Simulation summary

orthorhombic SnS in Pnma, -0.75% [010] uniaxial strain / LDA (remark: doubtful: it relaxed to a cell whose proportions differ from the given one's by over 8%) / strain energy per atom 0.313 meV per atom / uniaxial stress σ (positive in tension) -0.536 GPa
Bi2O2S in P-3m1, +2% biaxial strain in the (0001) plane, other dimensions held / PBEsol / strain energy per atom 9.794 meV per atom / mean in-plane stress σ_∥ (positive = tensile) 4.206 GPa
SnSSe in I4_1md, +1.5% [110] uniaxial strain / PET-MAD-S 1.6 (machine-learned potential) / strain energy per atom 0.713 meV per atom / uniaxial stress σ (positive in tension) 0.635 GPa
Cu2CdSnTe4 in I-42m, +1.6% uniaxial strain along [001] / BEEF-vdW / strain energy per atom 0.728 meV per atom / uniaxial stress σ (positive in tension) 0.485 GPa
ordered In0.8Ga0.2P in I-4, -4.5% [100] uniaxial strain / MACE-MPA-0 (machine-learned potential) / strain energy per atom 10.51 meV per atom / uniaxial stress σ (positive in tension) -2.856 GPa
ordered MgS0.5Se0.5 in R-3m, -1% biaxial strain parallel to (0001) / BEEF-vdW / strain energy per atom 1.858 meV per atom / mean in-plane stress σ_∥ (positive = tensile) -1.540 GPa
B5N3PAs in Imm2, +4.5% biaxial strain in the (100) plane / PBEsol / strain energy per atom 54.21 meV per atom / mean in-plane stress σ_∥ (positive = tensile) 19.57 GPa
ordered In0.25Al0.75Sb0.25As0.75 in P3m1, +3% biaxial strain parallel to (10-10) / optB88-vdW / strain energy per atom 16.69 meV per atom / mean in-plane stress σ_∥ (positive = tensile) 3.142 GPa
ordered Hg0.5Zn0.5Se0.75Te0.25 in Cm, -2.4% biaxial strain parallel to (001) / PBEsol / strain energy per atom 6.789 meV per atom / mean in-plane stress σ_∥ (positive = tensile) -1.702 GPa
ordered Ge0.25Si0.75 in P-4m2, strained +3% in shear between [100] and [001] / r2SCAN / strain energy per atom 4.607 meV per atom / stress in shear 2.385 GPa
L10 AuCu in P4/mmm, -2.4% [001] uniaxial strain / PET-OMat-S (machine-learned potential) / strain energy per atom 0.477 meV per atom / uniaxial stress σ (positive in tension) -0.390 GPa
stannite Cu2CdGeSe4 in I-42m, -1.2% biaxial strain in the (001) plane / LDA / strain energy per atom 1.526 meV per atom / mean in-plane stress σ_∥ (positive = tensile) -0.912 GPa
Ga5PAs4 in I-4m2, -0.8% biaxial strain in the (001) plane / PBEsol / strain energy per atom 1.074 meV per atom / mean in-plane stress σ_∥ (positive = tensile) -0.983 GPa
ordered Mg0.5Zn0.5O in R3m, +1.2% biaxial strain parallel to (10-10) / MACE-MPA-0+D3(BJ) (machine-learned potential) / strain energy per atom 1.993 meV per atom / mean in-plane stress σ_∥ (positive = tensile) 2.217 GPa
GaAlBP3 in P3m1, +1.5% biaxial strain parallel to (0001) / rSCAN / strain energy per atom 5.031 meV per atom / mean in-plane stress σ_∥ (positive = tensile) 3.054 GPa
YScAl2N4 in C2/m, +1.5% biaxial strain in the (001) plane / r2SCAN / strain energy per atom 3.999 meV per atom / mean in-plane stress σ_∥ (positive = tensile) 4.165 GPa
ordered Si0.1Ge0.9 in I-4m2, -0.8% [110] uniaxial strain / Tersoff (force field) / strain energy per atom 0.518 meV per atom / uniaxial stress σ (positive in tension) -0.924 GPa
ordered InAs0.4Sb0.6 in Imm2, under biaxial strain of -4.5% in the (001) plane, other dimensions fixed / r2SCAN+D4 / strain energy per atom 50.08 meV per atom / mean in-plane stress σ_∥ (positive = tensile) -6.160 GPa
LaIrH6 in R-3m, +2.4% biaxial strain in the (11-20) plane, other dimensions held / vdW-DF3-opt1 / strain energy per atom 5.502 meV per atom / mean in-plane stress σ_∥ (positive = tensile) 3.893 GPa
orthorhombic GeTe, +1% biaxial strain parallel to (001) / r2SCAN+rVV10 / strain energy per atom 1.208 meV per atom / mean in-plane stress σ_∥ (positive = tensile) 0.692 GPa
CsAuF6 in R-3m, -1% biaxial strain parallel to (0001) / PBEsol+D3(BJ) / strain energy per atom 1.233 meV per atom / mean in-plane stress σ_∥ (positive = tensile) -0.501 GPa
ZrS3 in P21/m, +2.25% uniaxial strain along [100], other dimensions held / MACE-MPA-0+D3(BJ) (machine-learned potential) / strain energy per atom 3.558 meV per atom / uniaxial stress σ (positive in tension) 2.333 GPa
RbYS2 in P63/mmc, +2.25% biaxial strain in the (10-10) plane / PBEsol / strain energy per atom 7.437 meV per atom / mean in-plane stress σ_∥ (positive = tensile) 1.944 GPa
rock-salt TaC in Fm-3m, +4.5% uniaxial strain along [110] / r2SCAN (remark: doubtful) / strain energy per atom 31.36 meV per atom